First-principles data

According to r²SCAN molecular dynamics, the Ga knock-on in cubic GaP (F4̄3m) (E_recoil = 11.9 eV, single run, T = 0 K, N = 144 atoms, CN = 4 (P), PKA direction [0.34 0.92 -1], 49° off the PKA→P bond vector, impact parameter b = 1.0 Å to Ga 3.7 Å ahead) has a distance of the struck atom from its site (at 6.95 fs) of 0.40 Å, a distance of the struck atom from its site (at 8.97 fs) of 0.51 Å, a distance of the struck atom from its site (at 13.13 fs) of 0.73 Å, a distance of the struck atom from its site (at 17.47 fs) of 0.95 Å, a distance of the struck atom from its site (at 26.79 fs) of 1.39 Å and a distance of the struck atom from its site (at 39.83 fs) of 1.94 Å.
At the r²SCAN molecular dynamics level, the O knock-on in InGaZnO₄ (layered, Ga/Zn-ordered structure, axes b < a < c, bonded to 3 In and 1 Zn, 182-atom cell at 0 K, kicked along [0.04 1 0.49], 31° from pointing at a bonded neighbour, on a line that passes 1.1 Å from the O atom 2.6 Å ahead, one trajectory after a recoil of 20.6 eV) (remark: may be off, as a trajectory didn't conserve energy well) shows a distance of the struck atom from its site (at 2.85 fs) of 0.44 Å, a distance of the struck atom from its site (at 4.29 fs) of 0.65 Å, a distance of the struck atom from its site (at 5.77 fs) of 0.85 Å, a distance of the struck atom from its site (at 8.19 fs) of 1.10 Å, a distance of the struck atom from its site (at 12.29 fs) of 1.39 Å and a distance of the struck atom from its site (at 19.16 fs) of 1.84 Å.
According to r²SCAN molecular dynamics, the As knock-on in cubic AlAs (F4̄3m) (144-atom simulation box at 0 K, one trajectory at recoil energy 18.8 eV, 4 bonded Al neighbours, knock-on along [0.32 -0.48 1] at 26° to the direction towards one of them, Al atom 2.2 Å forward along the recoil axis and 1.1 Å off it) has a distance of the struck atom from its site (at 676.29 fs) of 0.96 Å and a distance of the struck atom from its site (at 1012.3 fs) of 0.37 Å.
According to r²SCAN molecular dynamics, the Sb knock-on in Sb₂Te₃ (tetradymite, 6 Te neighbours, 140 atoms, 0 K, r2SCAN+rVV10 lattice, kick direction [-0.49 -0.51 1 -0.26], 24° off the nearest bond, impact parameter 1.3 Å at the Te atom 2.9 Å downstream, one simulation after a 13.1 eV kick) has a distance of the struck atom from its site (at 7.67 fs) of 0.35 Å, a distance of the struck atom from its site (at 10.16 fs) of 0.46 Å, a distance of the struck atom from its site (at 15.21 fs) of 0.68 Å, a distance of the struck atom from its site (at 23.13 fs) of 1.02 Å, a distance of the struck atom from its site (at 35.79 fs) of 1.44 Å and a distance of the struck atom from its site (at 52.66 fs) of 1.78 Å.
According to r²SCAN molecular dynamics, a recoiling W atom in WS2 (2H polytype, bonded to 6 S, 150-atom cell at 0 K, at r2SCAN+rVV10's lattice, kicked about 3° off [10-10], 65° from pointing at a bonded neighbour, on a line that passes 1.4 Å from the W atom 2.8 Å ahead, one trajectory after a recoil of 35.7 eV) has a distance of the struck atom from its site (at 96.46 fs) of 2.49 Å, a distance of the struck atom from its site (at 144.02 fs) of 2.82 Å, a distance of the struck atom from its site (at 213.03 fs) of 3.00 Å, a distance of the struck atom from its site (at 317.05 fs) of 2.83 Å, a distance of the struck atom from its site (at 470.63 fs) of 2.78 Å and a distance of the struck atom from its site (at 707.81 fs) of 2.37 Å.
At the r²SCAN molecular dynamics level, the Al knock-on in hexagonal AlN (P6₃mc) (WZ, 4 bonds to N, 192-atom cell, 0 K, knock-on ≈3° off [0001], 3° from head-on with a bonded atom, impact parameter b = 0.1 Å to N 1.9 Å ahead, E_PKA = 106 eV, single run) shows a distance of the struck atom from its site (at 405.05 fs) of 3.45 Å and a distance of the struck atom from its site (at 608.88 fs) of 2.92 Å.
At the r²SCAN molecular dynamics level, the O knock-on in Si₂N₂O (sinoite-type, c < b < a setting, 2-coordinated by Si, 200-atom cell, T = 0 K, PKA direction ~3° from [001], 79° from the closest bond direction, passing 0.2 Å from the O atom 4.8 Å ahead, one run, E_PKA = 17.2 eV) (remark: may be off, as a trajectory didn't conserve energy well) shows a distance of the struck atom from its site (at 314.87 fs) of 4.72 Å.